SnGeS$_{4}$ [I-4], +1.5% isotropic strain within the (100) plane by DFT-r2SCAN → calculated E$_{g}$^dir 2.594 eV